Au₅Ga (R32, No. 155), +2% equibiaxial strain in (11-20) / DFT (PBEsol) / strain perpendicular to the (11-20) plane -3.152 %
InGa2Al3N6 (P3m1), -2.4% biaxial strain in the (11-20) plane / DFT (PBEsol) / strain perpendicular to the (11-20) plane 1.891 %
YScInN₃ (P3m1, No. 156), -1.6% equibiaxial strain in (11-20) / DFT (PBEsol) / strain perpendicular to the (11-20) plane 1.005 %
LaYO₃ (P3m1, No. 156), -3.6% equibiaxial strain in (11-20) / DFT (PBE) / strain perpendicular to the (11-20) plane 3.849 %
A-type Y₂O₃ (P-3m1, No. 164), +1% equibiaxial strain in (11-20) / DFT (PBEsol) / strain perpendicular to the (11-20) plane -0.948 %
TaSi2C3 (P3m1), +0.5% biaxial strain in the (11-20) plane / DFT (PBE) / strain perpendicular to the (11-20) plane -0.233 %
TiMoRu₆ (P-6m2, No. 187), -1.6% equibiaxial strain in (11-20) / DFT (PBEsol) / strain perpendicular to the (11-20) plane 1.701 %
ordered AlP₀.₅As₀.₅ (R3m, No. 160), +0.75% equibiaxial strain in (11-20) / DFT (PBEsol) / strain perpendicular to the (11-20) plane -0.469 %